Computed values

| Crystal | Space group | System | Functional | Result |
|---|---|---|---|---|
| Ge2CO2 | - | nanosheet, under an in-plane biaxial strain of -1.5% | PBE+D3 | strain energy Es 4.900 meV per atom; mean normal membrane stress (tension positive) -2.768 N/m |
| HfZr2Se6 | C2/m | +0.8% uniaxial strain along [100] | PBE+D3(BJ) | strain energy Es 0.494 meV per atom; stress along the uniaxial loading direction (positive for tension) 0.848 GPa |
| In2Al5 | C2/m | +1% (100) biaxial strain | PET-OMAD-S (machine-learned potential) | strain energy Es 0.786 meV per atom; direction-averaged in-plane stress σip (positive for tension) 0.632 GPa |
| ZrTi2NbSi8 | Pm | [100] axis strained uniaxially by +2% | PET-OMAD-S (machine-learned potential) | strain energy Es 3.036 meV per atom; stress along the uniaxial loading direction (positive for tension) 3.329 GPa |
| HfSnSSe3 | - | sheet, +1.5% biaxial strain in its plane | DFT (PBEsol) | strain energy Es 4.226 meV per atom; mean normal membrane stress (tension positive) 1.115 N/m |
| P-AuBr | - | [100] axis strained uniaxially by -2% | PBE+D3(BJ) | strain energy Es 0.494 meV per atom; stress along the uniaxial loading direction (positive for tension) -0.279 GPa |
| SnGe2Se3 | Cm | -0.8% (001) biaxial strain | SevenNet-0 (machine-learned potential) | strain energy Es 0.389 meV per atom; direction-averaged in-plane stress σip (positive for tension) -0.292 GPa |
| AlBN2 | P-4m2 | -2% (100) biaxial strain | PBEsol+D3 | strain energy Es 14.36 meV per atom; direction-averaged in-plane stress σip (positive for tension) -14.57 GPa |